DFT results

compound & functional & nearest surface Ir distance from adsorbate O [Å] & nearest surface Ir distance from adsorbate C [Å] & nearest surface Ir distance from adsorbate H [Å] & adsorbate O–C bond length [Å] & adsorbate C–H bond length [Å] & C-C bond length of the adsorbed species [Å] \\
\hline
CF₃CHO on the (100) surface of iridium & rev-vdW-DF2 & 2.13 & 2.11 & 1.81 & 1.42 & 1.23 & 1.55 \\